Calculated properties

cinnabar (HgS) (space group P3221) (+3% biaxial strain in the (0001) plane, other dimensions held) was studied in DD-r²SCANH, where its calculated bandgap energy equals 2.70 eV. Experiment gives unstrained HgS (cinnabar (alpha), P3121) a band gap of 2.1 eV (direct).

ordered K0.5Na0.5CaClBr2 (space group Amm2) was studied in PBEsol, where its lowest zone-centre optic mode frequency (negative when imaginary) equals 33.60 1/cm, its one-third of the trace of the high-frequency dielectric tensor equals 3.100 and its long-wavelength index of refraction (isotropic average) equals 1.761.

Within HSE06, Rh3Pd (space group I4/mmm) is found to have a calculated bandgap energy of 0.00 eV.

BS (space group P-3m1) was studied in HSE06+D3, where its ρ equals 2.551 g/cm^3, its mean NN distance equals 1.817 Å, its cell parameter a equals 3.027 Å, its lattice constant c equals 7.033 Å and its mean bond length between the S site and its 3 nearest neighbours equals 1.933 Å.

MgScGa2 (space group P4/mmm) was studied in MS-B86bl, where its N(E) within ~0.2 eV of EF equals 0.327 states/eV per atom.

Within r2SCAN, TlSe-type InGaTe2 (space group I4/mcm) (remark: doubtful) is found to have a lowest zone-centre optic mode frequency (negative when imaginary) of -47.60 1/cm.

Within PBEsol, W2IrNi (space group Pmmm) (remark: without LO-TO splitting) is found to have a highest-frequency Γ mode without LO–TO splitting of 242 1/cm.

Within HSE06+D3, Zr3S2Se4 (space group R3) (at 1.5 GPa) is found to have a mean atomic volume of 23.7 Å^3/atom.

Within PBEsol, LiAl2S3I (space group Cm) is found to have a low-frequency dielectric constant of 6.9.

SrBiAsO6 (space group P312) (-2.4% biaxial strain in the (0001) plane) was studied in PET-OMAD-S (machine-learned potential), where its mean atomic volume equals 14.0 Å^3/atom.

Within r2SCAN, wurtzite BP (-0.8% uniaxial strain along [11-20]) is found to have a lowest zone-centre optic mode frequency (negative when imaginary) of 224.8 1/cm.

Ti2VCu (space group P42/mmc) was studied in HSE03, where its calculated bandgap energy equals 0.00 eV.